DFT results

PBEsol+D3(BJ) run on Cd3HgSe3Te (P3m1) finished: formation energy = -0.35 eV per atom
r2SCAN+rVV10 run on TiSnSe4 (P2/m) (remark: doubtful: it includes the strain energy of another functional's geometry) finished: formation energy = -0.79 eV per atom
DFT-r2SCAN run on RuCoNiAl6 (P3m1) finished: formation energy = -0.33 eV per atom
DFT (LDA) run on Ge4Se3Te (Pm) (remark: doubtful: it includes the strain energy of another functional's geometry) finished: formation energy = -0.14 eV per atom
DFT-PBEsol run on davemaoite (calcium metasilicate) (Pm-3m) finished: formation energy = -2.91 eV per atom [measured: CaSiO3 (triclinic, P-1): formation enthalpy -1635 kJ/mol]
DFT-PBE run on Re3As2S3 (P-62m) (remark: doubtful: it includes the strain energy of another functional's geometry) finished: formation energy = 0.27 eV per atom
DFT-r2SCAN run on Sn5GeSi4 (Imm2) (remark: doubtful: it includes the strain energy of another functional's geometry) finished: formation energy = 0.12 eV per atom
DFT-PBEsol run on K3Sb (P63/mmc) finished: formation energy = -0.41 eV per atom [measured: formation enthalpy -188 kJ/mol (hexagonal DO18, 298 K)]
DFT-PBE run on Co2Ni2GeSi3 (Pm) (remark: doubtful: it includes the strain energy of another functional's geometry) finished: formation energy = -0.44 eV per atom
DFT-r2SCAN run on Pb2ZrTiO4S2 (I4mm) (remark: doubtful: it includes the strain energy of another functional's geometry) finished: formation energy = -2.21 eV per atom
PET-OMat-S (machine-learned potential) run on NbWSi4 (F222) finished: formation energy = -0.39 eV per atom
PET-OMat-S (machine-learned potential) run on MnVP2 (P-3m1) finished: formation energy = -0.67 eV per atom